Computed values

r2SCAN predicts that monoclinic In$_{2}$GaAl$_{4}$PAs$_{6}$ [Cm] (remark: doubtful: it includes the strain energy of another functional's geometry) has an E$_{mix}$ (ref. Ga$_{3}$Al$_{4}$PAs$_{6}$ and In$_{3}$Al$_{4}$PAs$_{6}$, both Cm) of -0.001 meV per atom.